r2SCAN-D4/SMD//B3LYP-D4 with no outer waters and a literature proton hydration energy gives the one-electron reduction of aqueous [WCl5(H2O)] to [WCl5(H2O)]⁻ (remark: the same calculation in ωB97M-V/SMD missed its lab check; the method's mean absolute error on like measurements is 0.26 V; a species may have a lower form) a standard reduction potential vs. SHE of 0.60 V.
ωB97M-V/C-PCM//B3LYP-D4 with no outer waters and a literature proton hydration energy predicts that [WOCl2(OH)(H2O)2](aq) + e⁻ ⇌ [WCl2(OH)3(H2O)]⁻(aq) (remark: the same calculation in ωB97M-V/SMD missed its lab check) has a standard reduction potential vs. SHE of -0.38 V.
PBE0-D3(BJ)/SMD//B3LYP-D4 with no outer waters and a literature proton hydration energy predicts that the aqueous redox couple [Cr(NH3)(H2O)5]³⁺/[Cr(NH3)(H2O)5]²⁺, written as [Cr(NH3)(H2O)5]³⁺ + e⁻ ⇌ [Cr(NH3)(H2O)5]²⁺ (remark: the same calculation in ωB97M-V/SMD missed its lab check; the method's mean absolute error on like measurements is 0.38 V) has a standard reduction potential vs. SHE of 0.23 V.
PBE0-D3(BJ)/SMD//B3LYP-D4 with 12 explicit outer waters gives the aqueous half-reaction [Ir(NH3)3(H2O)3]⁴⁺ + e⁻ ⇌ [Ir(NH3)3(H2O)3]³⁺ (remark: the method's mean absolute error on like measurements is 0.19 V; a species often fell apart among outer waters) a standard reduction potential vs. SHE of 2.14 V.